First-principles data

Task: estimate the r²SCAN result for the (111) boundary between β-Sn grains tilted symmetrically about [11̄0] (remark: r2SCAN puts another bulk phase lower).
Answer: minimum Sn-Sn separation 2.95 Å